Simulation summary

Q: What does PBE give for IrNiAs in P4/nmm?
A: The N(E) within ~0.4 eV of EF is 0.267 states/eV per atom.

Task: estimate the PBE result for a Si-on-Sb substitution in a sheet of BiSbTe3 (with 14.3% silicon and +0.8% equibiaxial strain in the sheet plane).
Answer: E_vac − E_VBM 4.88 eV

Task: estimate the r2SCAN result for a Cr-on-Fe substitution in FeCo3Ni3Ge in P4mm (on 1 of 4 sublattice sites).
Answer: N(E) within ~0.4 eV of EF 0.755 states/eV per atom, spin polarisation near the Fermi level -39.13 %, cell spin magnetic moment 32.54 Bohr magnetons and max. atomic spin moment ms 2.982 Bohr magnetons

Task: estimate the r2SCAN result for a (10-10) film of TiCrSb2 (about 14 Å thick, with Bi for the outermost Sb) (remark: doubtful).
Answer: E_vac − EF 4.72 eV

Task: estimate the PBE result for the (010) surface of alpha-PbO2-type SnO2 in Pbcn (8.7 Å film).
Answer: E_vac − E_CBM 6.26 eV
In experiments on SnO2 (P42/mnm), the electron affinity is 4.9 eV.

Task: estimate the HSE06 result for Si.
Answer: calculated band gap Eg 1.21 eV
As measured, it has a band gap of 1.1 eV (diamond structure, 0 K).

Task: estimate the PBE result for a slab cut parallel to the (0001) plane of Al (thickness ≈ 12 Å, In substituted for the outermost Al).
Answer: N(E) within ~0.2 eV of EF 0.472 states/eV per atom

Task: estimate the LDA result for Li4B2O5 in C2/c.
Answer: electron band mass 0.75 m_0

Task: estimate the HSE06@PBE result for a 2D form of HfSSe in P2/m (1L).
Answer: E_vac − E_VBM 6.19 eV

Q: What does PBE+D4 give for the rocksalt LuSe(110) surface in Fm-3m (15.9 Å thick layer)?
A: The E_vac − EF is 3.38 eV.

Task: estimate the PBE result for a Sn-on-In substitution in InAlAsSb in R3m (on 1 of 7 sublattice sites).
Answer: calculated E_LUMO − E_HOMO 0.000 eV

Q: What does PBEsol give for the Pb2P2S7(001) surface in C2 (14.6 Å thick layer)?
A: The calculated lowest direct band-gap energy E_dir is 1.869 eV.

Task: estimate the PBEsol result for a 2D form of WSeTe (remark: doubtful).
Answer: E_vac − E_VBM 5.34 eV

Task: estimate the PBE result for the alpha-Fe(001) surface (7.1 Å thick layer).
Answer: spin polarisation near the Fermi level -44.98 % and max. atomic spin moment ms 2.913 Bohr magnetons

Q: What does HSE06@PBE give for Cd4P6ICl in C2?
A: The calculated band gap Eg is 1.72 eV.

Task: estimate the PBE result for the CaCuAlSb2(11-20) surface in P3m1 (6.6 Å thick layer) (remark: doubtful: it includes the strain energy of another functional's geometry).
Answer: surface energy γ 0.51 J/m^2

Task: estimate the vdW-DF-C09 result for the MgZn4SSe4(11-20) surface in R3m (8.0 Å thick layer).
Answer: E_vac − E_CBM 3.59 eV

Q: What does PBEsol give for the anti-ThCr2Si2-type Gd2BiO2(101) surface (11.2 Å thick layer)?
A: The E_vac − EF is 2.25 eV.

Q: What does PBEsol give for Ca2Ti2MnO8 in C2/m?
A: The unit-cell edge length a is 11.03 Å, the b lattice parameter is 6.027 Å, the c lattice constant is 4.921 Å, the D_calc is 3.883 g/cm3, the avg. NN distance rNN is 1.954 Å and the β (conventional cell) is 110.2 degrees.

Q: What does LDA give for the IrNiSi2(010) surface in Pmc2_1 (11.9 Å thick layer)?
A: The N(E) within ~0.2 eV of EF is 0.343 states/eV per atom.

Task: estimate the LDA result for the TiTaC2(110) surface in P4/mmm (13.3 Å thick layer).
Answer: E_vac − EF 4.17 eV

Q: What does LDA give for a neutral vacant In site (site 2 of 2) in In2GaAlS6 in R3 (30-site supercell, all Δμ = 0 relative to the elemental phases) (remark: doubtful: it includes the strain energy of another functional's geometry)?
A: The ΔEf is 5.12 eV.

Q: What does LDA give for the (110) surface of chalcopyrite CuInSe2 in I-42d (6.2 Å film) (remark: doubtful: it includes the strain energy of another functional's geometry)?
A: The surface energy γ is 0.55 J/m^2.

Q: What does HSE06 give for the 2H-Ge(11-20) surface (H-terminated 10.0 Å slab)?
A: The E_vac − E_CBM is 3.07 eV.

Task: estimate the PBEsol result for the Na2MgCl4(100) surface in Pbam (6.9 Å thick layer).
Answer: calculated lowest direct band-gap energy E_dir 4.095 eV

Task: estimate the PW91 result for the BaCo2As2(101) surface in I4/mmm (11.1 Å thick layer).
Answer: magnetization M 0.07 μB/atom

Task: estimate the PBEsol result for a neutral native Ti interstitial in Hf3Ti3N4 in R32 (40-site supercell, all Δμ = 0 relative to the elemental phases).
Answer: ΔEf 5.18 eV

Q: What does PBEsol give for a slab cut parallel to the (10-10) plane of ZnTe (thickness ≈ 7 Å, S substituted for the outermost Te)?
A: The E_vac − E_VBM is 5.84 eV.

Q: What does PBE give for the Cu2O(111) surface in Pn-3m (9.9 Å thick layer)?
A: The E_vac − E_CBM is 4.30 eV.
In experiments on Cu2O (cuprite, Pn-3m), the electron affinity is 3.1 eV (300 K, approximate value).

Task: estimate the r2SCAN result for a neutral Sn vacancy (next to 3 Ge and 1 Sn) in Sn3Ge5 in P3m1 (32-atom cell, Sn-rich) (remark: doubtful: it includes the strain energy of another functional's geometry).
Answer: ΔEf 1.35 eV

Task: estimate the PBE result for N substituting for O (next to 5 Mg and 1 Zn) in Mg3ZnO4 in C2/m (12.5% N).
Answer: cell spin magnetic moment 1 Bohr magnetons and max. atomic spin moment ms 0.409 Bohr magnetons

Q: What does PBE give for C substituting for N (next to 6 W) in W3MoN4 in P-6m2 (1 in 12)?
A: The N(E) within ~0.4 eV of EF is 0.516 states/eV per atom.